Calculated properties

neutral Mg atom interacting with a neutral Mn atom in vacuum, lowest-lying state found, central collision (b = 0), energy in the centre-of-mass frame
functional: scalar-relativistic CCSD(T)
remark: not checked against measurements; less sure, as one determinant describes the pair poorly
minimum approach distance at an energy of 1 eV: 2.423 Å
minimum approach distance at an energy of 3 eV: 2.013 Å
minimum approach distance at an energy of 10 eV: 1.508 Å
minimum approach distance at an energy of 30 eV: 1.176 Å
minimum approach distance at an energy of 100 eV: 0.893 Å

neutral N atom interacting with a neutral Pt atom in vacuum, lowest-lying state found, central collision (b = 0), energy in the centre-of-mass frame
functional: scalar-relativistic Hartree-Fock
remark: not checked against measurements; lacks spin-orbit coupling, which matters here
minimum approach distance at an energy of 3 eV: 1.456 Å
minimum approach distance at an energy of 10 eV: 1.269 Å
minimum approach distance at an energy of 30 eV: 1.083 Å
minimum approach distance at an energy of 100 eV: 0.864 Å